Crystal & Case & Theory & Remark & Desorption energy of the gaseous product [eV] \\
\hline
α-cristobalite SiO2(101) with 4.9 single silanols per nm² & etch step (*O)3SiH + HF(g) + H2O(g) → (*O)2SiHF + *OH + H2O(g) (HF breaking the Si-O back bond, with H2O as the proton's relay), 1.63 nm² cell & r²SCAN+rVV10 & not checked against measurements; a better way to the gas may need less & 0.52 \\